When copper tantalum oxide (CuTaO3) (space group C2/m, monoclinic) (temperature: 300, mass of: Cu, mass: 300.0) is calculated with Boltzmann equation in r2SCAN+U, with Cu's mass set to 300, the interband tunnelling share of the lattice thermal conductivity at room temperature (Boltzmann equation, r²SCAN+U, modified mass for one element) is 10.41 %, the four-phonon scattering fraction for heat-carrying phonons at room temperature (BTE, r2SCAN+U, one element's mass changed) is 19.6 %, the phonon MFP at 50% κL accumulation at room temperature from the r2SCAN+U BTE with the atomic mass of one element modified is 30.0 nm, the κL along a at room temperature (r2SCAN+U BTE, one element's mass changed) is 2.74 W/mK, the b-axis lattice thermal conductivity κl at room temperature from Boltzmann transport theory in r2SCAN+U, with one element assigned a different mass is 1.85 W/mK and the r²SCAN+U Boltzmann transport lattice thermal conductivity κ_lat along c at room temperature with one element assigned a different mass is 3.10 W/mK.